{"formula": "Ac2MgO4", "sg": "I4/mmm, no. 139", "xc": "sX-LDA", "volume [Å³/atom]": 13.8}
{"formula": "Li2Sn2Se3", "sg": "C2/m", "xc": "r2SCAN", "bulk modulus [GPa]": 23}
{"formula": "B2V3", "sg": "P4/mbm, no. 127", "case": "biaxially strained by -0.8% in the (001) plane", "xc": "vdW-DF-cx", "reflectance at 589 nm [%]": 53.45, "refractive index at 589 nm": 3.809, "extinction coefficient at 589 nm": 3.100, "refractive index at 193 nm": 1.400, "extinction coefficient at 193 nm": 2.631}
{"formula": "AlAu2", "sg": "Immm, no. 71", "case": "in the Cd2Al lattice", "xc": "PBEsol", "mean distance from the Au site to its 12 nearest neighbours [Å]": 3.058}